{"compound": "Cs3LaPu2S6", "space_group": "C2/m", "method": "r2SCAN+rVV10", "net moment [μB per atom]": 0.8}
{"compound": "Bi2MnSe4", "space_group": "Fd-3m", "method": "r2SCAN+rVV10", "band centre from the valence band top (filled shells, Se 4p) [eV]": -2.17}
{"compound": "Ag14AuSn", "space_group": "Amm2", "method": "r²SCAN", "calculated band gap [eV]": 0.0}
{"compound": "Ba6BiSb2P", "space_group": "P2_1/c", "method": "r2SCAN+rVV10", "energy of formation [eV per atom]": -1.2}
{"compound": "Mg5Ga", "space_group": "Amm2", "method": "r²SCAN", "width of hyperbolic range [eV]": 0.00, "mean interband ε2 from 800 to 2500 nm": 83}
{"compound": "ZrPd2Au6", "space_group": "C2/m", "method": "r²SCAN", "elastic constant (C44) [GPa]": 58.0, "elastic constant (C55) [GPa]": 44.1, "elastic constant (C66) [GPa]": 45.9, "elastic constant (C15) [GPa]": 0.4, "elastic constant (C25) [GPa]": 1.8, "elastic constant (C35) [GPa]": 3.9}
{"compound": "C14H17ClN2", "space_group": "P-1", "method": "r2SCAN+rVV10", "mean Bader charge (C) [e]": 0.01, "mean Bader charge (H) [e]": 0.13, "mean Bader charge (N) [e]": -0.76, "mean Bader charge (Cl) [e]": -0.76}
{"compound": "Ag2SbTe3", "space_group": "Immm", "method": "r2SCAN+rVV10", "bulk modulus [GPa]": 62}
{"compound": "Zr6FeAl2H10", "space_group": "P-62c", "method": "r²SCAN", "shear modulus [GPa]": 65.5, "Young's modulus [GPa]": 168, "Poisson ratio": 0.28, "density [g/cm³]": 5.47, "hydrostatic bulk modulus [GPa]": 128, "universal anisotropy index": 0.02}
{"compound": "MgZr3C2", "space_group": "P6_3/mmc", "method": "r²SCAN", "bulk modulus [GPa]": 114}
{"compound": "Ti2CoPt2CuAl2", "space_group": "P-4m2", "method": "r²SCAN", "sizes of spin moments (with spin-orbit coupling, Co) [μB]": 1.71}
{"compound": "Tl2Np3SnS8", "space_group": "R3m", "method": "r2SCAN+rVV10", "sizes of spin moments (with spin-orbit coupling, Np) [μB]": 2.75}
{"compound": "Ta4FeNi", "space_group": "I422", "method": "r²SCAN", "energy of formation [eV per atom]": -0.1}
{"compound": "Cs3Bi2ScS6", "space_group": "C2/m", "method": "r2SCAN+rVV10", "mean Bader basin volume (Cs) [Å³]": 34.9, "mean Bader basin volume (Bi) [Å³]": 22.3, "mean Bader basin volume (Sc) [Å³]": 10.7, "mean Bader basin volume (S) [Å³]": 30.5}
{"compound": "CeThN3H", "space_group": "P3m1", "method": "r²SCAN", "r2SCAN gap without the coupling [eV]": 1.26}
{"compound": "Sr4Zn3", "space_group": "R-3m", "method": "r²SCAN", "interband ε2 (0.5 eV)": 105, "interband ε2 (0.75 eV)": 60, "interband ε2 (1 eV)": 30, "interband ε2 (1.25 eV)": 18, "interband ε2 (1.5 eV)": 10, "interband ε2 (2 eV)": 7.2}